r2SCAN+rVV10 predicts that glaserite-type K3O8TmV2 has a D_calc of 3.91 g cm⁻³ and an energy above the convex hull of competing phases of -34 meV atom⁻¹.
r2SCAN+rVV10 predicts that Ba3O4Zn (Pnma, No. 62) has a D_calc of 6.44 g cm⁻³, an energy above the convex hull of competing phases of 80 meV atom⁻¹ and a cohesive energy of 4.99 eV/atom.
r2SCAN+U gives AlCr8O48Te8Y7 (P-1, No. 2) a D_calc of 5.49 g cm⁻³ and an energy above the convex hull of competing phases of 35 meV atom⁻¹.
r2SCAN+rVV10 predicts that Pt2S3 (R-3m, No. 166) has a D_calc of 8.97 g cm⁻³, an energy above the convex hull of competing phases of 77 meV atom⁻¹, a cohesive energy of 4.69 eV/atom and a D(EF) of 0.21 per eV per atom.
r²SCAN gives Er5P4S (I4/m, No. 87) a D_calc of 7.61 g cm⁻³, an energy above the convex hull of competing phases of -1 meV atom⁻¹ and a D(EF) of 0.17 per eV per atom.
r²SCAN predicts that GaN2Ti3 (P63/mmc, No. 194) has a D_calc of 5.68 g cm⁻³, a cohesive energy of 5.93 eV/atom and a D(EF) of 0.579 per eV per atom.
r2SCAN+rVV10 predicts that Mg12Pd7Sr2 (P-6, No. 174) has a D_calc of 4.73 g cm⁻³, an energy above the convex hull of competing phases of 26 meV atom⁻¹, a cohesive energy of 3.19 eV/atom and a D(EF) of 0.33 per eV per atom.
r²SCAN predicts that AlB2BiO6 (R-3, No. 148) has a D_calc of 5.77 g cm⁻³, an energy above the convex hull of competing phases of 1 meV atom⁻¹ and a cohesive energy of 5.99 eV/atom.
GGA-PBEsol gives SbTi6Zn (P-6m2, No. 187) a D_calc of 5.99 g cm⁻³, an energy above the convex hull of competing phases of 22 meV atom⁻¹ and a D(EF) of 0.84 per eV per atom.
r2SCAN+rVV10 predicts that Hf9O3Re4 (P63/mmc, No. 194) has a D_calc of 15.38 g cm⁻³, an energy above the convex hull of competing phases of -29 meV atom⁻¹, a cohesive energy of 7.60 eV/atom and a D(EF) of 0.53 per eV per atom.
r²SCAN gives Ta3Os2 (Cmm2) a D_calc of 18.70 g cm⁻³, an energy above the convex hull of competing phases of 16 meV atom⁻¹, a cohesive energy of 8.39 eV/atom and a D(EF) of 0.63 per eV per atom.
r²SCAN gives V5Mn6Ga (Immm) a D_calc of 6.77 g cm⁻³, an energy above the convex hull of competing phases of -3 meV atom⁻¹, a cohesive energy of 4.05 eV/atom and a D(EF) of 0.48 per eV per atom.